We ran the study of a defect (r2SCAN, against HSE06's band edges) on an O vacancy in Mg2Zr5O12 [P1] and found that its mid-gap formation energy of an O vacancy at the oxygen-poor limit is -1.36 eV. We ran the study of a defect (r2SCAN, against HSE06's band edges) on an O vacancy in Y2Zr5O13 [P-1] and found that its mid-gap formation energy of an O vacancy at the oxygen-poor limit is -2.66 eV.